Computed values

According to r²SCAN+rVV10, the etch step (*Si)2GeF2 + HF(g) → (*Si)GeF3 + *SiH (HF breaking the Ge-Si back bond; once the site has reacted with 1 F2; Ge in place of the reacting Si atom) on Si(100)-(2×1), with one F on each dimer atom (1.18 nm² cell) (remark: not checked against measurements) has an adsorption energy before reaction (negative if bound) of -0.39 eV and an energy change from the separated reactants to the product of -0.31 eV.

At the HSE06-D3(BJ)//r²SCAN+rVV10 with a ωB97M-V cluster correction level, the etch step (*O)3Sn(OH) + HCl(g) → (*O)3SnCl + H2O(g) (HCl replacing OH; Sn in place of the reacting Si atom) on hydroxylated α-cristobalite SiO2(101) (4.9 OH/nm², single silanols) (in-plane cell area of 1.63 nm²) (remark: not checked against measurements) shows a reactant adsorption energy (negative if bound) of -0.35 eV, a ΣE(isolated products) − ΣE(isolated reactants) of -0.57 eV, a reaction energy from separated reactants to adsorbed products of -1.15 eV and a desorption energy E_des of the volatile product of 0.58 eV.